Calculated properties

Within HSE06 on r2SCAN geometries, an O atom (bonded to 2 In and 2 Zn; 3.35 Å from the defect) at interstitial H (charge +1; as a hydroxyl; nearest metals Zn at 2.3 Å, Zn at 2.4 Å, Zn at 2.6 Å, Zn at 2.6 Å and Zn at 2.6 Å) in amorphous indium-zinc oxide (1:2 In:Zn) (remark: such values missed their lab check; a learned potential made the glass) is found to have an oxygen-17 quadrupolar coupling C_Q of 2.56 MHz. Within HSE06//r2SCAN+rVV10, the removal of one surface atom as SiCl(g) on originally adsorbate-free Si(111) in the (2×2) adatom/rest-atom reconstruction, with 3.9 Cl nm⁻² added by adsorption (1.53 nm² slab cell) (remark: not checked against measurements; an upper bound) is found to have a removal energy at the easiest site found, with any ligands taken from the surface of 4.21 eV. the reaction C2H2* → 2 CH* on Ru/Si-terminated CsCl-type RuSi(110) precovered with 14.4 Si per nm² (slab cell with a surface area of 0.97 nm²) was studied in harmonic transition-state theory on optB88-vdW//rev-vdW-DF2 (remark: the same calculation in rev-vdW-DF2 missed its lab check on clean surfaces' barriers; the barrier may be too high, as the path starts above the reactants' lowest state; the surface itself rearranges), where its log10 of the reaction probability per incident gas molecule at 300 °C equals -0.4. Si2H6 adsorbed on bare Cu(100) (coverage 0.99 per nm², intact) was studied in r2SCAN+rVV10 (remark: at best metastable, as a reacted form is lower in r2SCAN+rVV10; some Bader basins are ill defined), where its net charge of the adsorbed species by Bader partitioning equals -0.21 e. Within PBE0-D3(BJ) on r2SCAN+rVV10 geometries, the reaction Zn-O + NH3 → Zn-NH2 + H-O of one molecule with one Zn-O bond in ZnSnO₃ (amorphous) (at one 1.96 Å bond picked for a low product, with the attacked Zn bonded to 4 O, and the leaving O to 3 Zn and 1 Sn at angles of 98°, 109° and 148° to the bond) (remark: a learned potential made the glass) is found to have a theoretical E_g (Γ point, unreacted cell without the molecule) of 3.13 eV and a theoretical zone-centre energy gap of the cell before the neighbouring molecule reacts of 3.12 eV. Within TASK, a-ZrO₂/a-SiO₂ interface with a nearby oxygen vacancy (distance to interface 2 = 1.4 Å, in a-SiO₂, nearest neighbors 2 × Si, 1 × Zr) (remark: one site in one model; a metastable level in HSE06; the same calculation in HSE06 missed its lab check) is found to have a (+2/+1) charge transition level above the VBM of amorphous ZrO₂ of 3.45 eV and a (+1/0) charge transition level above the VBM of amorphous ZrO₂ of 2.80 eV. Within ωB97M-V/SMD//B3LYP-D4, Hf-O bond breaking by H₂O₂(aq), without O-O scission, in HfO₂ modeled as a Hf(OH)₂F-OHf(OH)₃ cluster (3 additional explicit waters, etchant concentration 1 mol L⁻¹, via initial coordination of the entering ligand to the metal, not the lowest route located) (remark: this method missed its lab check; the metal has fewer neighbors than in many solids, so may react far more easily than its film; the metal may hold too few waters; ωB97M-V's barriers on metals are below measured ones; forms with a further bridge, which can be much lower, were left out) is found to have a Gibbs energy of activation at 25 °C taken as the largest increase from the reactants or any preceding minimum of 72.7 kJ/mol. Within DFT (r2SCAN), cleavage along the (100) plane of Cu₃Pd (Pm3̄m, cubic) (AuCu₃-type structure, d = 1.84 Å at the cleavage plane, terminations Cu and Cu–Pd) is found to have a cleavage stress σ at an opening of 1.4 Å (unrelaxed) of 13.1 GPa, a cleavage stress σ at an opening of 1.9 Å (unrelaxed) of 7.17 GPa, a cleavage stress σ at an opening of 2.6 Å (unrelaxed) of 2.88 GPa and a cleavage stress σ at an opening of 3.6 Å (unrelaxed) of 0.64 GPa. Within r2SCAN ΔSCF, a Ga atom (neighbours O at 1.84 and 1.88 Å; H at 1.56 and 1.67 Å; nearest metal Zn at 2.93 Å; 1.55 Å from the defect) at an O vacancy holding two H (charge 0; as two H on metals; the missing O was bonded to 1 In, 1 Ga and 2 Zn; nearest metals Ga at 1.6 Å, Zn at 1.9 Å, In at 2.5 Å, Zn at 2.7 Å and Zn at 3.4 Å) in amorphous 4:2:3 indium-gallium-zinc oxide (remark: not checked against measurements; a learned potential made the glass) is found to have a Ga 2p core-level binding energy shift relative to the Ga average in the defect-free film of -0.08 eV. Within HSE06 on r2SCAN geometries, an O atom (bonded to 3 In and 1 Zn; 2.66 Å from the defect) at an O vacancy (charge 0; the missing O was bonded to 4 In; nearest metals In at 1.7 Å, In at 2.4 Å, In at 2.5 Å, In at 2.8 Å and Zn at 3.7 Å) in amorphous indium-zinc oxide (2:1 In:Zn) (remark: such values missed their lab check; a learned potential made the glass; includes a lasting rearrangement of the glass) is found to have an oxygen-17 quadrupolar coupling C_Q of -2.43 MHz. H* on Ru(0001) with 12.6 pre-adsorbed Si* per nm² (slab cell with a surface area of 1.59 nm²) was studied in r2SCAN+rVV10//rev-vdW-DF2 (remark: the same calculation in rev-vdW-DF2 missed its lab check on clean surfaces; an adsorbed state may be short-lived; the layer has a lower arrangement that the search missed; the search may have missed a lower arrangement of the layer), where its formation energy relative to H₂(g) equals -0.73 eV. gaseous Si(NCO) (name: (isocyanato)silicon) was studied in binary-encounter-Bethe (BEB) theory on G0W0 levels//ωB97X-D3(BJ) (remark: not checked against measurements), where its rate coefficient for ionization by electron impact (Maxwell–Boltzmann distribution, k_BT_e = 2 eV) equals 6e-16 m³/s, its rate coefficient for ionization by electron impact (Maxwell–Boltzmann distribution, k_BT_e = 3 eV) equals 3.2e-15 m³/s, its rate coefficient for ionization by electron impact (Maxwell–Boltzmann distribution, k_BT_e = 5 eV) equals 1.5e-14 m³/s and its rate coefficient for ionization by electron impact (Maxwell–Boltzmann distribution, k_BT_e = 10 eV) equals 6.5e-14 m³/s. Within r2SCAN on HSE06 geometries, the Fe_La defect in hexagonal lanthana (P3̄m1, trigonal) (q = +1, S = 3, approx. Cs point group) is found to have a spin population summed over all Fe atoms of 4.06 electrons, a spin population summed over all La atoms of 0.03 electrons and a spin population summed over all O atoms of 1.91 electrons. Within DFT (r2SCAN), an O atom (bonded to 1 Ga and 2 Zn; 3.14 Å from the defect) at an O vacancy (charge 0; the missing O was bonded to 1 Ga and 3 Zn; nearest metals Zn at 1.6 Å, Zn at 1.6 Å, Zn at 1.9 Å, Ga at 2.2 Å and Ga at 3.2 Å) in amorphous gallium-zinc oxide (1:1 Ga:Zn) (remark: not checked against measurements; a learned potential made the glass; with the core hole its sign may differ) is found to have an O 1s binding energy shift without final-state effects, relative to the O average in the defect-free film of -0.43 eV and an initial-state ΔBE(O 1s) vs. the same atom without the defect of -0.04 eV. the Ta(CH₃)₃Cl₂ adsorbate on the Al termination of Al₃Ta(110) with an existing CH₃CH(CH₂)CH₃ adlayer (3.6 CH₃CH(CH₂)CH₃ nm⁻²) (slab cell with a surface area of 1.4 nm²) was studied in rev-vdW-DF2, where its net charge of the adsorbed species by Bader analysis equals -0.01 e, its change in surface work function after adsorption equals -0.05 eV and its upper end of the adsorbate's harmonic vibrational spectrum equals 3035 1/cm. a free-standing (010) slab of antipolar orthorhombic (Pbca) Hf₀.₅Zr₀.₅O₂ with 6 cation layers (orientation given for a 10.0 Å × 5.2 Å × 5.1 Å cell, alternating hafnium and zirconium planes, biaxial strain ε = +1.5%, bare surfaces) was studied in LDA on r2SCAN+rVV10 geometries (remark: not checked against measurements; it may have no barrier to the lower form; only metastable), where its surface energy γ (mean of both faces, relative to the equally strained crystal) equals 1.77 J m-2, its energy above the unstrained bulk P21/c phase equals 547.6 meV per cation and its absolute difference in E_vac between the top and bottom surfaces equals 0.03 eV. the uncharged aqueous species [WO(C₂O₄)(OH)(H₂O)₂] (distorted octahedral, doublet, ligand bound by 2 carboxyl O; ligand, in any protonation state: oxalate) was studied in ωB97M-V/SMD//B3LYP-D4 with no outer waters, where its integrated spin density on W equals 0.97. the combined attack of HF and H₃O⁺ on an In(NH₂)₂(NH₃)-NHIn(NH₂)₂(NH₃) cluster representing InN with In–N bond rupture in aqueous medium (microsolvated by 3 additional H2O, c(preassociated etchant) = 1 mol/L, entering ligand first adds to the metal center) was studied in PBE0-D3(BJ)/SMD//B3LYP-D4 (remark: this method missed its lab check; includes the metal's uptake of water; the metal may hold too few waters; forms with a further bridge, which can be much lower, were left out), where its reactant-complex free energy at 25 °C, referenced to the free reactants equals -387.5 kJ/mol, its ΔG‡(TS1) vs. separated reactants (In–F formation, 25 °C) equals -357.5 kJ/mol, its Gibbs energy with respect to the infinitely separated reactants of the intermediate with the bond intact and a new group other than water coordinated to the metal at 25 °C equals -403.5 kJ/mol, its Gibbs free energy of TS2 (In–N bond cleavage) relative to the separated reactants at 25 °C equals -324.0 kJ/mol and its G_rel of the product complex (25 °C, reference: infinitely separated reactants) equals -393.5 kJ/mol. Within DD-RSH-CAM, the C_B defect in Al₇BN₈ (Cm, monoclinic) (alloy with an ordered atomic arrangement) (remark: a charge may not be stable; the carriers may be the host's own; this method missed its lab check) is found to have a (2-/3-) triple acceptor level above the valence band of 5.81 eV and a (2-/3-) triple acceptor level below the conduction band of 0.08 eV. Within r2SCAN on HSE06 geometries, Ca on Al's site next to Y on Al's site in α-Al2O3 (R-3c) (charge 0, spin 1/2, about C1 symmetry, nucleus: O with 3 Al at 1.87 to 1.98 Å and 1 Ca at 2.47 Å, with the most spin) is found to have an oxygen-17 quadrupole coupling constant (QCC) of -8.23 MHz and a site spin magnetisation (Voronoi-cell integration) of 0.541 electrons. Within rev-vdW-DF2, the reaction CH3CH2C* → CH3CHC* + H* on Si-terminated HfSi(210) (axes b < c < a) (remark: not checked against measurements) is found to have a ΔE_rxn (species adsorbed separately) of 0.14 eV. Within hybrid DFT (HSE06), the Ca_Ga–Sc_Ga pair in hexagonal gallium(III) nitride (charge 0, spin 1/2, about C1 symmetry, nucleus: Ga with 4 N at 1.92 to 1.99 Å, 1.99 Å from the atom with the most spin) (remark: the isotropic part lacks core polarization) is found to have a ⁶⁹Ga isotropic hyperfine coupling of -80.5 MHz and an axial hyperfine coupling constant b of ⁶⁹Ga (with A∥ = a + 2b) of -2.08 MHz. Within hybrid DFT (HSE06), the N_O–V_Ga pair in beta-gallium(III) oxide (C2/m, monoclinic) (Ga site with 4 O neighbours at a mean 1.84 Å and O site with 3 Ga neighbours at a mean 1.87 Å, magnetic moment 2 μ_B at q = 0 and 1 μ_B at q = -1) (remark: one charge is never the lowest (negative U); such barriers missed their lab check, and real ones can be far lower) is found to have an E_b,n (classical, CC diagram, q = 0 before capture) of 0.02 eV and a nonradiative electron capture barrier in the Marcus approximation, charge state 0 before capture of 0.01 eV. An O atom (bonded to 1 In and 2 Ga; 3.30 Å from the defect) at an O vacancy with one H 2.6 Å away (charge -1; as H on metal; the missing O was bonded to 2 In and 1 Ga; the metals nearest to the vacant site are In at 1.4 Å, In at 1.9 Å, Ga at 2.2 Å, In at 3.4 Å and In at 3.4 Å) in amorphous In-Ga oxide (In:Ga = 2:1) was studied in DFT (r2SCAN) (remark: such values missed their lab check; a learned potential made the glass; metals trap two of the electrons, and in HSE06 such forms are almost never as stable as charge +1), where its oxygen-17 quadrupolar coupling C_Q equals 5.14 MHz and its asymmetry η_Q of the quadrupole coupling tensor equals 0.09.